At the r2SCAN+rVV10 level, tricarbonyl(trimethylenemethane)ruthenium adsorbed on a full inhibitor layer of HCOOH (bound by HCOOH + NH2* → CHO2* + NH3; 4.3 per nm²), less one molecule per cell, on amorphous Si3N4 with 4.3×10¹⁴ cm⁻² NH2 and 4.3×10¹⁴ cm⁻² NH (1.16 nm² cell) (remark: one patch of a glass that a learned potential made; the slab has a lower form) shows a shortest oxygen–hydrogen distance, from the molecule to the surface of 2.30 Å, a z(Ru, precursor) − z(top heavy atom, undisturbed layer) of 1.3 Å and a net charge of the adsorbed molecule by Bader charge analysis of 0.00 e. At the r2SCAN+rVV10 level, butanoic acid adsorbed on methylated amorphous SiO2 as a model for SiOCH, with 2.8 Si–CH3 nm⁻² and 1.4 OH nm⁻² (1.45 nm² cell) (remark: one patch of a glass that a learned potential made; the slab may have a lower form) shows a shortest oxygen–hydrogen distance, from the molecule to the surface of 1.73 Å, a shortest hydrogen–oxygen distance, from the molecule to the surface of 1.87 Å and a net charge of the adsorbed molecule by Bader charge analysis of 0.01 e.